First-principles data

Q: What does vdW-DF2 give for the (111) surface of Ba2OsH6 in Fm-3m (18.4 Å film)?
A: The surface energy is 0.52 J/m2.

Q: What does DFT-PBEsol give for the (0001) surface of EuOF in R-3m (6.4 Å film)?
A: The surface energy is 1.03 J/m2.

Q: What does SOGGA give for the (11-20) surface of Ta2NbSiC4 in P3m1 (4.9 Å film) (remark: doubtful: it includes the strain energy of another functional's geometry)?
A: The surface energy is 2.10 J/m2.

Q: What does SCAN+rVV10 give for the (001) surface plane of orthorhombic barium metasilicate (BaSiO3) in #19 (18.7 Å thick) (remark: doubtful: it includes the strain energy of another functional's geometry)?
A: The surface energy is 0.58 J/m2.

Task: estimate the HSE12+SOC result for the (110) surface of Al2AsBi in I-42d (4.3 Å film) (remark: doubtful: it includes the strain energy of another functional's geometry).
Answer: surface energy 0.48 J/m2

Task: estimate the DFT (r2SCAN) result for rhombohedral Ir2PdSn4(10-11) in #166 (7.2 Å thick).
Answer: surface energy 0.93 J/m2

Q: What does r2SCAN+D3(BJ)-ATM give for the (100) surface of SrPdAgAs2 in P4/nmm (8.8 Å film)?
A: The surface energy is 0.99 J/m2.

Task: estimate the r2SCAN+rVV10 result for tetragonal ReCr2O6(100) in #136 (4.5 Å thick) (remark: doubtful: it includes the strain energy of another functional's geometry).
Answer: surface energy 1.89 J/m2

Q: What does SevenNet-0 (machine-learned potential) give for trigonal PdCo2NiGe2(11-20) in #156 (4.0 Å thick)?
A: The surface energy is 1.27 J/m2.

Task: estimate the MACE-MPA-0 (machine-learned potential) result for tetragonal HfTi2Si2(100) in #127 (10.3 Å thick).
Answer: surface energy 2.28 J/m2

Task: estimate the vdW-DF-cx result for rhombohedral Sr2RhGa(11-20) in #160 (10.7 Å thick) (remark: doubtful: it includes the strain energy of another functional's geometry).
Answer: surface energy 0.90 J/m2

Q: What does DFT-PBEsol give for rhombohedral Hf2InN(11-20) in #160 (4.8 Å thick)?
A: The surface energy is 1.90 J/m2.

Q: What does DFT (r2SCAN) give for the (110) surface of Co3In2O8 in C2/m (4.9 Å film)?
A: The surface energy is 1.37 J/m2.

Q: What does hybrid DFT (HSE06) give for monoclinic LiCrGe2O6(001) in #15 (5.1 Å thick)?
A: The surface energy is 1.35 J/m2.

Task: estimate the hybrid DFT (HSE06) result for the (010) surface of ZrPdSn in Pnma (9.0 Å film) (remark: doubtful: it includes the strain energy of another functional's geometry).
Answer: surface energy 1.55 J/m2

Q: What does hybrid DFT (HSE06) give for tetragonal Ti5Se4(110) in #87 (6.8 Å thick) (remark: doubtful: it includes the strain energy of another functional's geometry)?
A: The surface energy is 0.51 J/m2.

Q: What does DFT-PBEsol give for the (001) surface of MgCd4O5 in I4/mmm (11.5 Å film)?
A: The surface energy is 0.62 J/m2.

Q: What does MS0 give for rhombohedral PtNi2Si3(11-20) in #160 (7.4 Å thick) (remark: doubtful: it includes the strain energy of another functional's geometry)?
A: The surface energy is 1.59 J/m2.

Task: estimate the DFT (r2SCAN) result for monoclinic LiMnF4(110) in #14 (8.5 Å thick).
Answer: surface energy 0.78 J/m2

Task: estimate the LAK result for orthorhombic Al2BAs3(010) in #44 (22.8 Å thick) (remark: doubtful: it includes the strain energy of another functional's geometry).
Answer: surface energy 1.12 J/m2

Task: estimate the hybrid DFT (HSE06) result for monoclinic Ni3In4(001) in #12 (9.8 Å thick) (remark: doubtful: it includes the strain energy of another functional's geometry).
Answer: surface energy 0.99 J/m2

Task: estimate the hybrid DFT (HSE06) result for tetragonal Ta2NbMo5(100) in #139 (9.0 Å thick) (remark: doubtful: it includes the strain energy of another functional's geometry).
Answer: surface energy 3.06 J/m2

Task: estimate the hybrid DFT (HSE06) result for tetragonal Co4NiAl5(110) in #123 (4.0 Å thick) (remark: doubtful: it includes the strain energy of another functional's geometry).
Answer: surface energy 2.42 J/m2

Task: estimate the DFT (LDA) result for the (10-10) surface plane of kotulskite (palladium monotelluride) in #194 (14.4 Å thick) (remark: doubtful: it includes the strain energy of another functional's geometry).
Answer: surface energy 0.71 J/m2